DFT results

Compound; Space group; Case; Functional; Remark; Result
the (43-71) twin boundary in hcp Ru; -; -; r²SCAN; -; shortest Ru-Ru contact 2.32 angstrom
ruthenium monoaluminide (RuAl); Pm-3m; under isotropic tensile stress; r²SCAN; "run without spin, though a magnetic state lies lower at the highest stress; past the first instability in r2SCAN"; "shortest Ru–Ru bond length at peak stress among bonds present in the unstrained crystal 3.46 angstrom; d_max(Ru–Ru) at peak stress over the neighbour pairs of the undeformed lattice 3.46 angstrom; shortest Al–Al bond length at peak stress among bonds present in the unstrained crystal 3.46 angstrom; d_max(Al–Al) at peak stress over the neighbour pairs of the undeformed lattice 3.46 angstrom; smallest ruthenium–aluminum separation at maximum stress between atoms that were neighbours at zero strain 2.99 angstrom; maximum Ru–Al bond length at peak stress (bonds as defined in the unstrained crystal) 2.99 angstrom"